| compound | symmetry | system | functional | result |
|---|---|---|---|---|
| Ga4InAs5 | R3m, No. 160 | - | GFN1-xTB (tight binding) | mean atomic volume 24.2 Å3/atom |
| Ga3AlP2As2 | Pmm2 | +2% uniaxial strain along [001] | GFN1-xTB (tight binding) | E_strain 1.725 meV/atom; uniaxial tensile stress (negative in compression) 1.264 GPa |